First-principles data

Compound; System; Functional; Remark; Result
amorphous oxide with a metal composition of In:Ga:Zn = 1:2:1; "Ga atom (neighbours O at 1.75, 1.79 and 1.83 Å; nearest metal Zn at 2.59 Å; 2.38 Å from the defect) at an O vacancy (charge +2; the missing O was bonded to 2 In and 1 Ga; nearest metals Ga at 2.4 Å, In at 2.4 Å, In at 2.4 Å, Zn at 3.0 Å and In at 3.6 Å)"; HSE06 on r2SCAN geometries; "such values missed their lab check; a learned potential made the glass"; "⁷¹Ga NMR quadrupolar coupling parameter C_Q 58.0 MHz; η (EFG) 0.60"
amorphous In-Ga-O with In:Ga = 3:1; "Ga atom (with a share of the trapped electrons; neighbours O at 1.85, 1.88 and 1.95 Å; nearest metal In at 2.96 Å; 3.04 Å from the defect) at interstitial H (charge -1; as a hydroxyl; nearest metals Ga at 2.3 Å, In at 2.6 Å, In at 2.8 Å, Ga at 3.0 Å and In at 3.3 Å)"; LAK on r2SCAN geometries; "such values missed their lab check; a learned potential made the glass; the structure isn't a minimum in HSE06; it may ionize in a larger cell; metals trap two of the electrons, and in HSE06 such forms are almost never as stable as charge +1; includes a lasting rearrangement of the glass"; "⁷¹Ga NMR quadrupolar coupling parameter C_Q 14.3 MHz; η (EFG) 0.68"
amorphous oxide with a metal composition of In:Ga:Zn = 3:1:1; "Ga atom (bonded to 5 O; 3.56 Å from the defect) at interstitial H (charge -1; as H on metal; nearest metals In at 1.8 Å, In at 2.3 Å, In at 2.7 Å, In at 3.0 Å and Ga at 3.2 Å)"; HSE06 on r2SCAN geometries; "such values missed their lab check; a learned potential made the glass; usually not the lowest form at this charge"; ⁷¹Ga NMR quadrupolar coupling parameter C_Q -24.2 MHz
amorphous Ga-Zn-O with Ga:Zn = 5:1; "Ga atom (bonded to 5 O; 3.90 Å from the defect) at interstitial H (charge +1; as a hydroxyl; nearest metals Ga at 2.4 Å, Ga at 2.5 Å, Ga at 2.9 Å, Ga at 3.1 Å and Zn at 3.3 Å)"; LAK on r2SCAN geometries; "such values missed their lab check; a learned potential made the glass; the sign means little, as η is near 1"; ⁷¹Ga NMR quadrupolar coupling parameter C_Q 20.1 MHz
amorphous Ga-Zn oxide (Ga:Zn = 2:1); "Ga atom (bonded to 5 O; 3.81 Å from the defect) at interstitial H (charge -1; as a hydroxyl; nearest metals Ga at 2.5 Å, Zn at 2.5 Å, Ga at 2.5 Å, Ga at 2.7 Å and Ga at 2.8 Å)"; HSE06 on r2SCAN geometries; "such values missed their lab check; a learned potential made the glass; metals trap two of the electrons; the sign means little, as η is near 1"; ⁷¹Ga NMR quadrupolar coupling parameter C_Q -18.7 MHz
amorphous In-Ga-O with In:Ga = 1:5; "Ga atom (bonded to 5 O; 2.45 Å from the defect) at interstitial H (charge +1; as a hydroxyl; nearest metals Ga at 2.3 Å, Ga at 2.5 Å, In at 2.8 Å, Ga at 2.8 Å and In at 3.3 Å)"; r2SCAN; "such values missed their lab check; a learned potential made the glass; includes a lasting rearrangement of the glass"; "⁷¹Ga NMR quadrupolar coupling parameter C_Q 18.6 MHz; η (EFG) 0.68"
amorphous In-Ga-O with In:Ga = 2:1; "Ga atom (bonded to 5 O; 3.81 Å from the defect) at an O vacancy holding one H (charge +1; as H on metal; the missing O was bonded to 4 In; nearest metals In at 2.0 Å, In at 2.2 Å, In at 2.3 Å, In at 2.6 Å and In at 3.6 Å)"; LAK on r2SCAN geometries; "such values missed their lab check; a learned potential made the glass; the sign means little, as η is near 1"; ⁷¹Ga NMR quadrupolar coupling parameter C_Q -7.1 MHz
amorphous oxide with a metal composition of In:Ga:Zn = 2:3:1; "Ga atom (bonded to 5 O; to 4 O without the defect; 2.60 Å from the defect) at interstitial H (charge +1; as a hydroxyl; nearest metals Ga at 2.6 Å, Ga at 2.6 Å, In at 2.7 Å, Zn at 2.8 Å and Ga at 2.8 Å)"; LAK on r2SCAN geometries; "such values missed their lab check; a learned potential made the glass; includes a lasting rearrangement of the glass"; ⁷¹Ga NMR quadrupolar coupling parameter C_Q 34.0 MHz
amorphous oxide with a metal composition of In:Ga:Zn = 3:2:1; "Ga atom (bonded to 5 O; 3.84 Å from the defect) at an O vacancy holding two H (charge 0; as two H on metals; the missing O was bonded to 2 In, 1 Ga and 1 Zn; nearest metals Zn at 1.7 Å, Ga at 2.0 Å, In at 2.8 Å, In at 2.8 Å and In at 3.2 Å)"; LAK on r2SCAN geometries; "such values missed their lab check; a learned potential made the glass; includes a lasting rearrangement of the glass; the sign means little, as η is near 1"; ⁷¹Ga NMR quadrupolar coupling parameter C_Q -19.6 MHz
amorphous In-Ga-O with In:Ga = 1:2; "Ga atom (bonded to 5 O; to 4 O without the defect; 3.71 Å from the defect) at interstitial H (charge +1; as a hydroxyl; nearest metals Ga at 2.6 Å, Ga at 2.6 Å, Ga at 2.7 Å, Ga at 3.1 Å and In at 3.3 Å)"; r2SCAN; "such values missed their lab check; a learned potential made the glass; includes a lasting rearrangement of the glass"; "⁷¹Ga NMR quadrupolar coupling parameter C_Q -26.0 MHz; η (EFG) 0.45"
a-InGaZnO₄ (cooling rate 3 K/ps); "Ga atom (neighbours O at 1.83, 1.86, 1.88 and 1.91 Å; nearest metal Ga at 2.84 Å; 2.13 Å from the defect) at an O vacancy (charge +2; the missing O was bonded to 1 Ga and 2 Zn; nearest metals Zn at 2.1 Å, Ga at 2.1 Å, Zn at 2.9 Å, In at 2.9 Å and Ga at 3.1 Å)"; HSE06 on r2SCAN geometries; "such values missed their lab check; a learned potential made the glass; includes a lasting rearrangement of the glass"; "⁷¹Ga NMR quadrupolar coupling parameter C_Q 31.3 MHz; η (EFG) 0.43"
amorphous Ga-Zn-O with Ga:Zn = 1:1; "Ga atom (bonded to 4 O; 2.39 Å from the defect) at interstitial H (charge +1; as a hydroxyl; nearest metals Ga at 2.4 Å, Ga at 2.5 Å, Ga at 2.6 Å, Zn at 2.9 Å and Zn at 3.1 Å)"; r2SCAN; "such values missed their lab check; a learned potential made the glass; includes a lasting rearrangement of the glass"; "⁷¹Ga NMR quadrupolar coupling parameter C_Q -25.7 MHz; η (EFG) 0.39"
amorphous oxide with a metal composition of In:Ga:Zn = 1:3:2; Ga atom (bonded to 5 O at 1.84 to 2.08 Å), defect-free, quenched sample 6; LAK on r2SCAN geometries; "such values missed their lab check; a learned potential made the glass"; ⁷¹Ga NMR quadrupolar coupling parameter C_Q -20.0 MHz
amorphous oxide with a metal composition of In:Ga:Zn = 1:1:2; "Ga atom (bonded to 4 O; 3.82 Å from the defect) at an O vacancy holding one H (charge +1; as H on metal; the missing O was bonded to 1 In, 1 Ga and 2 Zn; nearest metals Ga at 1.8 Å, Zn at 2.2 Å, In at 2.5 Å, Zn at 2.9 Å and Ga at 3.2 Å)"; r2SCAN; "such values missed their lab check; a learned potential made the glass"; "⁷¹Ga NMR quadrupolar coupling parameter C_Q -11.2 MHz; η (EFG) 0.48"
amorphous oxide with a metal composition of In:Ga:Zn = 1:3:6; "Ga atom (bonded to 4 O; 3.95 Å from the defect) at interstitial H (charge -1; as H on metal; nearest metals Zn at 1.7 Å, Zn at 1.9 Å, Zn at 2.0 Å, Zn at 3.1 Å and Zn at 3.4 Å)"; LAK on r2SCAN geometries; "such values missed their lab check; a learned potential made the glass; usually not the lowest form at this charge; includes a lasting rearrangement of the glass; the sign means little, as η is near 1"; ⁷¹Ga NMR quadrupolar coupling parameter C_Q 13.9 MHz
amorphous Ga-Zn-O with Ga:Zn = 1:2; "Ga atom (bonded to 4 O; 3.00 Å from the defect) at interstitial H (charge +1; as a hydroxyl; nearest metals Zn at 2.2 Å, Ga at 2.5 Å, Zn at 2.5 Å, Zn at 2.9 Å and Ga at 3.0 Å)"; LAK on r2SCAN geometries; "such values missed their lab check; a learned potential made the glass"; ⁷¹Ga NMR quadrupolar coupling parameter C_Q -12.2 MHz